DFT results

B3 aluminum arsenide, sulfur at the arsenic position by r²SCAN with HSE06 band edges (remark: this method missed its lab check) → most positive stable charge state 1 e, lower limit of the stable charge states 0.00 e
zinc-blende aluminum phosphide [F-43m], copper interstitial by r²SCAN with HSE06 band edges (remark: a lower state may be missing) → most positive stable charge state 1 e, lower limit of the stable charge states 0.00 e
zircon (ZrSiO4), arsenic at the oxygen position by DD-RSH-CAM (remark: a further charge may be stable; this method missed its lab check) → most positive stable charge state 5 e, lower limit of the stable charge states -1 e
baddeleyite (zirconia), selenium at the oxygen position, Wyckoff position 4e, coordinated by 3 Zr and 1 O at an average distance of 2.21 Å by DD-RSH-CAM (remark: a further charge may be stable) → most positive stable charge state 6 e, lower limit of the stable charge states -2 e
hexagonal cadmium selenide, silicon at the selenium position by r²SCAN+rVV10 with HSE06 band edges (remark: a further charge may be stable; a charge may not be stable) → most positive stable charge state 4 e
ferroelectric LiNbO3 [R3c], Cu on Li's site by DD-RSH-CAM (remark: the carriers may be the host's own; a charge may not be stable; a further charge may be stable; this method missed its lab check) → most positive stable charge state 4 e
wurtzite aluminum nitride, silver at the aluminum position by hybrid DFT (HSE06) → most positive stable charge state 1 e, lower limit of the stable charge states -2 e
ordered In0.125Al0.875N [Cm], yttrium at the indium position, atomically ordered alloy by hybrid DFT (HSE06) → most positive stable charge state 1 e, lower limit of the stable charge states 0.00 e
cubic boron arsenide, sodium at the boron position by hybrid DFT (HSE06) → most positive stable charge state 1 e, lower limit of the stable charge states -2 e
rutile titanium dioxide [P4_2/mnm], boron at the titanium position by r²SCAN with HSE06 band edges (remark: a further charge may be stable; this method missed its lab check) → most positive stable charge state 3 e, lower limit of the stable charge states -1 e
hexagonal lanthanum oxide, platinum interstitial by hybrid DFT (HSE06) (remark: a further charge may be stable; a lower state may be missing; this method missed its lab check) → most positive stable charge state 4 e, lower limit of the stable charge states 0.00 e
B-tantalum pentoxide, lanthanum at the tantalum position by r²SCAN with HSE06 band edges (remark: the carriers may be the host's own; a charge may not be stable) → most positive stable charge state 4 e
Si2ON2 [Cmc21], Er on Si's site by hybrid DFT (HSE06) (remark: the carriers may be the host's own; a charge may not be stable; not checked against measurements) → most positive stable charge state 3 e
α-quartz SiO2 [P3221], Pd on Si's site by DD-RSH-CAM → most positive stable charge state 1 e, lower limit of the stable charge states -4 e
β-Ga2O3 [C2/m], Fe on Ga's site, on the 4i site with 6 O neighbours at a mean 2.00 Å by DD-RSH-CAM (remark: a further charge may be stable; the carriers may be the host's own; a charge may not be stable; this method missed its lab check) → most positive stable charge state 3 e
wurtzite BeO [P63mc], interstitial Li by DD-RSH-CAM (remark: a lower state may be missing; a further charge may be stable; this method missed its lab check) → most positive stable charge state 1 e, lower limit of the stable charge states 0.00 e
cubic strontium titanate, boron at the strontium position by hybrid DFT (HSE06) (remark: this method missed its lab check) → most positive stable charge state 1 e, lower limit of the stable charge states 0.00 e
wurtzite gallium nitride, tantalum interstitial by DD-RSH-CAM (remark: a lower state may be missing; a further charge may be stable; this method missed its lab check) → most positive stable charge state 5 e, lower limit of the stable charge states 0.00 e
ordered Ga0.125Al0.875N [Cm], iron at the aluminum position, chemically ordered alloy, 2a site, 4 N neighbors, mean bond length 1.90 Å by r²SCAN with HSE06 band edges (remark: a charge may not be stable; this method missed its lab check) → most positive stable charge state 2 e
Ta3N5 [Cmcm], Sn on Ta's site, on the 8f site with 6 N neighbours at a mean 2.09 Å by hybrid DFT (HSE06) (remark: not checked against measurements) → most positive stable charge state 3 e, lower limit of the stable charge states -1 e
trigonal Te [P3121], O on Te's site by r²SCAN+rVV10 with HSE06 band edges (remark: a charge may not be stable; this method missed its lab check) → most positive stable charge state 0.00 e, lower limit of the stable charge states -2 e
cristobalite-like GeSe2 [I-42d], Ga on Ge's site by r²SCAN+rVV10 with HSE06 band edges (remark: this method missed its lab check) → most positive stable charge state 1 e, lower limit of the stable charge states -1 e
Al3N4Y [Cm], zinc at the yttrium position, atomically ordered alloy by r²SCAN with HSE06 band edges (remark: a further charge may be stable; this method missed its lab check) → most positive stable charge state 1 e, lower limit of the stable charge states -1 e
alpha-As2Te3 [C2/m], interstitial Ru by DD-RSH-CAM (remark: a lower state may be missing; a further charge may be stable; this method missed its lab check) → most positive stable charge state 2 e, lower limit of the stable charge states 0.00 e
magnesium aluminate spinel [Fd-3m], carbon at the aluminum position by hybrid DFT (HSE06) (remark: a further charge may be stable; this method missed its lab check) → most positive stable charge state 1 e, lower limit of the stable charge states -1 e
bixbyite scandium oxide, phosphorus at the oxygen position by DD-RSH-CAM (remark: a further charge may be stable; this method missed its lab check) → most positive stable charge state 5 e, lower limit of the stable charge states -1 e
2H-MoS2 [P63/mmc], Bi on S's site by hybrid DFT (HSE06) (remark: not checked against measurements) → most positive stable charge state 0.00 e, lower limit of the stable charge states -1 e
zinc-blende ZnSe, copper interstitial by DD-RSH-CAM (remark: a lower state may be missing; this method missed its lab check) → most positive stable charge state 1 e, lower limit of the stable charge states 0.00 e
ordered Hf0.5Zr0.5O2 [Cmmm], arsenic at the oxygen position, site 4g, first coordination shell of 1 Hf and 2 Zr, d_avg = 2.10 Å by hybrid DFT (HSE06) (remark: a further charge may be stable; not checked against measurements) → most positive stable charge state 5 e, lower limit of the stable charge states -1 e
alpha-Si3N4 [P31c], Se on N's site, on the 6c site with 3 Si neighbours at a mean 1.73 Å by DD-RSH-CAM (remark: this method missed its lab check) → most positive stable charge state 1 e
tetragonal barium titanate [P4mm], silicon interstitial by r²SCAN with HSE06 band edges (remark: the perfect host is probably unstable at 0 K; a further charge may be stable; a lower state may be missing) → most positive stable charge state 4 e, lower limit of the stable charge states 0.00 e
diamond-cubic germanium, substitutional ruthenium by r²SCAN with HSE06 band edges (remark: a further charge may be stable; this method missed its lab check) → most positive stable charge state 0.00 e, lower limit of the stable charge states -1 e